Simulation summary

α-cristobalite SiO2(101) with 4.9 single silanols per nm², C atom (in C5H9N2, which has no bond to the surface; bonded to H and 2 N) of reacted 1,3-dimethylimidazol-2-ylidene (turned into C5H9N2 (with H from the slab, with no bond to the surface)), coverage 0.61 per nm² by PBEsol ΔSCF on r2SCAN+rVV10 geometries (remark: its lab check passed, but had no case like this; other products may be lower) -> core-level C 1s binding energy (from the vacuum level of the adsorbate-free surface, calibrated to one measured line) 292.91 eV
Ru(0001) with a quarter monolayer of atomic oxygen adsorbed at hcp hollows in a (2×2) arrangement, C atom (in C6H6, which has no bond to the surface; bonded to H and 2 C; one of 6 alike) of reacted Mo(C6H6)2 (split into C6H6Mo (on O and Ru) and C6H6 (with no bond to the surface)), coverage 0.99 per nm² by RPBE ΔSCF on r2SCAN+rVV10 geometries (remark: its lab check passed, but had no case like this; other products may be lower; a charge-transfer final state, so the main line may lie higher) -> core-level C 1s binding energy (from the Fermi level, calibrated to one measured line) 284.37 eV